First-principles data

* UIrPb2 (space group Immm): DFT (PBEsol) average DOS within approximately ±0.4 eV of the Fermi level 1.604 states/eV per atom, electron spin polarization in an energy window around E_F 46.29 %, highest spin magnetic moment among all atomic sites 2.726 Bohr magnetons